{"formula": "triclinic C2 O6 Ta1", "sg": "P-1", "xc": "r²SCAN+rVV10", "formation energy from the elements [eV atom⁻¹]": -1.97}
{"formula": "rhombohedral Bi3 In1 Mn1 Sc1", "sg": "R3m", "xc": "r²SCAN+rVV10", "formation energy from the elements [eV atom⁻¹]": -0.15}
{"formula": "hexagonal Ga3 P2 Rh1", "sg": "P6₃/mmc", "xc": "r²SCAN+rVV10", "formation energy from the elements [eV atom⁻¹]": -0.22}
{"formula": "tetragonal Bi2 Cd1 F4 O2", "sg": "I4mm", "xc": "r²SCAN+rVV10", "formation energy from the elements [eV atom⁻¹]": -2.11}
{"formula": "CuAl2Sn2P5", "sg": "P-4", "xc": "r²SCAN+rVV10", "formation energy from the elements [eV atom⁻¹]": -0.36}
{"formula": "tetragonal Fe4 Ir6 Sn8 Ta7 Ti1", "sg": "P-42₁m", "xc": "r2SCAN", "formation energy from the elements [eV atom⁻¹]": -0.43}
{"formula": "IrP2O5", "sg": "P-1", "xc": "r²SCAN+rVV10", "formation energy from the elements [eV atom⁻¹]": -1.74}
{"formula": "monoclinic Co2 Nb1 W1", "sg": "C2/m", "xc": "r2SCAN", "formation energy from the elements [eV atom⁻¹]": -0.01}
{"formula": "GeMo2N4", "sg": "Aea2", "xc": "r2SCAN", "formation energy from the elements [eV atom⁻¹]": -0.42}
{"formula": "tetragonal C1 Co1 La1", "sg": "P4₂/mmc", "xc": "r2SCAN", "formation energy from the elements [eV atom⁻¹]": -0.20}
{"formula": "rhombohedral Ca1 Lu6 O12 Sn1", "sg": "R3", "xc": "HSE06", "formation energy from the elements [eV atom⁻¹]": -3.28}
{"formula": "monoclinic Ag2 Li1 O4 V1", "sg": "Pc", "xc": "r2SCAN", "formation energy from the elements [eV atom⁻¹]": -1.68}